DFT results

Within rev-vdW-DF2, on Ir(100), the step Ir(cyclo-CCHCHCHCH)(CO)₂(a) → Ir(CO)₂(a) + cyclo-CCHCHCHCH(a) (remark: this method missed its lab check; an adsorbate's ring lies on the surface, and has nearly left its metal) is found to have a forward activation barrier from the adsorbed reactant of 0.75 eV. Within rev-vdW-DF2, the reaction CoCp(CO)2* → Co(cyclo[CCHCHCHCH])(CO)2* + H* on Si-terminated CoSi2(111) precovered with 2.0 (Cp) per nm² (periodic surface cell of 1.49 square nanometres) (remark: this method missed its lab check on clean surfaces' barriers; the layer rearranges into a higher form than its reference, and a lower one may exist; the search may have missed a lower arrangement of the layer) is found to have a forward activation barrier from the adsorbed reactant of 1.02 eV, an apparent activation energy relative to the gas-phase reactant of -0.19 eV and a transition-state destabilisation relative to the clean surface, both energies referenced to the gas (positive = less stable) of 0.34 eV. the surface step SiH₃SiH* → SiH₃* + SiH* on molybdenum/silicon-terminated tetragonal MoSi₂(110) was studied in rev-vdW-DF2 (remark: this method missed its lab check), where its forward activation barrier from the adsorbed reactant equals 0.60 eV. Within optB88-vdW//rev-vdW-DF2, O₂_ads → 2 O_ads on Ru(0001) (PF₃ precoverage = 2.9 nm⁻²) (periodic surface cell of 1.02 square nanometres) (remark: the same calculation in rev-vdW-DF2 missed its lab check on clean surfaces' barriers; an adsorbed state may be short-lived; the saddle is mainly another motion than the bond's breaking) is found to have a forward activation barrier from the adsorbed reactant of 0.22 eV. Within RPBE//rev-vdW-DF2, the reaction Rh(PF3)* → Rh* + PF3* on Al/Rh-terminated RhAl(110) precovered with 11.9 Al per nm² (periodic surface cell of 1.01 square nanometres) is found to have a forward activation barrier from the adsorbed reactant of 0.62 eV, a reverse activation barrier from the separately adsorbed products of 0.12 eV and a transition-state destabilisation relative to the clean surface, both energies referenced to the gas (positive = less stable) of -2.61 eV. the loss of one O atom from adsorbed MoO₂Cl₂ to the Mo(110) surface, leaving MoOCl₂* and O*, at an aluminum precoverage of 14.3 atoms per nm² (periodic surface cell of 1.12 square nanometres) was studied in optB88-vdW//rev-vdW-DF2 (remark: the same calculation in rev-vdW-DF2 missed its lab check on clean surfaces' barriers; it may split as it lands), where its forward activation barrier from the adsorbed reactant equals 0.54 eV. the reaction Al(C2H5)2(hfac)* → Al(C2H5)2* + hfac* on Al/Cu-terminated θ-CuAl2(101) (hfac: hexafluoroacetylacetonate) was studied in rev-vdW-DF2 (remark: this method missed its lab check; the path may rise further; only an estimate, as no saddle converged), where its forward activation barrier from the adsorbed reactant equals 0.93 eV and its apparent activation energy relative to the gas-phase reactant equals -0.90 eV. the reaction Ti(CH3)2Cp2* → Ti(CH3)Cp2* + CH3* on Si/Ti-terminated Ti5Si3(0001) was studied in rev-vdW-DF2 (remark: this method missed its lab check; the program warned about an electronic state), where its forward activation barrier from the adsorbed reactant equals 0.79 eV and its apparent activation energy relative to the gas-phase reactant equals -1.02 eV.